When Ca2HfZrSb3P in Pm is calculated with LAK (remark: doubtful: it includes the strain energy of another functional's geometry), the energy of mixing from Ca2HfZrSb4 and Ca2HfZrP4 in the P2/m structure is 41.05 meV/atom.